First-principles data

isolated N adatom on Ni(111) by r2SCAN+rVV10 (remark: this method missed its lab check on barriers) -> ΔE_hop, easy direction 0.555 eV
monoclinic HfO2 [P2_1/c, No. 14], substitutional Al on the Hf site, charge 0, spin 1/2, about C1 symmetry, nucleus: O with 1 Al at 1.85 Å and 2 Hf at 2.03 to 2.13 Å, 2.65 Å from the atom with the most spin by DFT-HSE06 (remark: a lower, rearranged state exists) -> p contribution to the site's PAW-sphere spin magnetisation 0.030 electrons